{"formula": "HfZrIrGa3", "sg": "R3m", "xc": "PET-OMat-S (machine-learned potential)", "alloy formation enthalpy from the R3̄m parent compounds Hf₂IrGa₃ and Zr₂IrGa₃ [meV atom⁻¹]": 1.275}